Calculated properties

- Ba2HfO4 (space group I4/mmm), (001) facet, film 13.3 angstroms in thickness: PBE0@PBE conduction band minimum below the vacuum level 0.55 eV
- Zr2Pt3Se10 (space group C2/m), sheet, 1 layer: rVV10 conduction band minimum below the vacuum level 4.78 eV
- ordered Mg0.5Hg0.25Zn0.25S (space group P3m1), (11-20) facet, film 6.0 angstroms in thickness: PBEsol+D3(BJ) conduction band minimum below the vacuum level 3.48 eV
- Ba2CuP2O8 (space group C2/m), (001) surface, 6.6 Å film: DFT-PBEsol (remark: not the ground state) conduction band minimum below the vacuum level 4.51 eV
- Na2LiRhH6 (space group Fm-3m), (110) facet, film 7.6 angstroms in thickness: WC conduction band minimum below the vacuum level 2.74 eV
- Li2CdGeS4 (space group Pmn21), (010) surface, 13.6 Å film: DFT-PBEsol conduction band minimum below the vacuum level 3.58 eV
- Pb2CdSeTe2 (space group Imm2), (010) facet, film 12.4 angstroms in thickness: DFT-PBEsol conduction band minimum below the vacuum level 4.20 eV
- Al5NP3As (space group Imm2), (100) facet, film 3.8 angstroms in thickness: DFT-HSE06 conduction band minimum below the vacuum level 3.77 eV
- PbTi2O5 (space group Pmmn), (100) facet, film 5.6 angstroms in thickness: WC conduction band minimum below the vacuum level 2.44 eV
- ordered Ge0.5Si0.5O2 (space group Pc), (010) facet, film 14.2 angstroms in thickness: DFT-PBEsol conduction band minimum below the vacuum level 5.14 eV
- InAl2N3 (space group Cc), (010) surface, 14.6 Å film: DFT-PBEsol conduction band minimum below the vacuum level 3.87 eV
- FrLuSe2 (space group R-3m), (11-20) facet, film 8.2 angstroms in thickness: DFT-HSE06 conduction band minimum below the vacuum level 1.92 eV
- Be2ZnSe3 (space group Cc), (010) facet, film 16.9 angstroms in thickness: BEEF-vdW conduction band minimum below the vacuum level 3.35 eV
- Pb4SnSe2Te3 (space group Imm2), (010) facet, film 9.5 angstroms in thickness: DFT-HSE06 conduction band minimum below the vacuum level 3.59 eV
- RbTlS (space group C2/m), (110) surface, 12.6 Å film: DFT-PBEsol conduction band minimum below the vacuum level 2.28 eV
- LaInOSe2 (space group P4/nmm), (101) facet, film 7.8 angstroms in thickness: BLYP conduction band minimum below the vacuum level 2.34 eV
- SrCuMnSe3 (space group Cmcm), (110) facet, film 3.7 angstroms in thickness: DFT-PBEsol conduction band minimum below the vacuum level 4.43 eV
- KScO2 (space group P63/mmc), (11-20) facet, film 8.0 angstroms in thickness: HSE12 conduction band minimum below the vacuum level 0.65 eV
- Cs2TlSb (space group P21/m), (010) facet, film 7.1 angstroms in thickness: MS0 conduction band minimum below the vacuum level 1.76 eV
- SrCo2N2 (space group I4/mcm), (100) facet, film 6.0 angstroms in thickness: DFT-HSE06 conduction band minimum below the vacuum level 2.31 eV
- GaS2 (space group P-1), two-dimensional structure, 3L: rVV10 conduction band minimum below the vacuum level 4.30 eV
- CaCoTeO5 (space group C2/c), (110) facet, film 10.1 angstroms in thickness: DFT-PBEsol conduction band minimum below the vacuum level 4.38 eV
- CaGeO3 (space group C2/c), (001) facet, film 5.4 angstroms in thickness: DFT (LDA) conduction band minimum below the vacuum level 3.10 eV
- vacancy-ordered double perovskite Rb2PdBr6 (space group Fm-3m), (110) facet, film 14.6 angstroms in thickness: r2SCAN+D3(BJ)-ATM conduction band minimum below the vacuum level 5.96 eV
- ordered Sc0.6Ga0.2Al0.2N (space group Imm2), (010) facet, film 6.6 angstroms in thickness: r2SCAN+D3(BJ)-ATM conduction band minimum below the vacuum level 2.88 eV
- Ba2Sr2P2O (space group I4/mmm), (100) facet, film 4.8 angstroms in thickness: DFT-HSE06 conduction band minimum below the vacuum level 1.35 eV
- KNaTeBr6 (space group P312), (11-20) facet, film 7.3 angstroms in thickness: HISS conduction band minimum below the vacuum level 4.18 eV
- P2S3 (space group Pmn21), two-dimensional structure, 1-layer slab: DFT (LDA) conduction band minimum below the vacuum level 3.69 eV
- MgCN2 (space group I-42d), (110) surface, 12.6 Å film: vdW-DF2 (remark: doubtful: the cells may differ in a second way, such as a distortion that only some of them made, so their differences needn't come from the stated change) conduction band minimum below the vacuum level 2.46 eV
- AgCdInSe3 (space group Cm), (010) surface, 8.5 Å film: vdW-DF3-opt2 conduction band minimum below the vacuum level 4.70 eV
- Zn3S2Se (space group P31m), (10-10) facet, film 11.5 angstroms in thickness: DFT-PBEsol conduction band minimum below the vacuum level 3.68 eV
- K2CaBr4, film, in (100) orientation,, roughly 12 angstroms thick, using the ordered phase's crystallographic axes: rev-vdW-DF2 conduction band minimum below the vacuum level 2.17 eV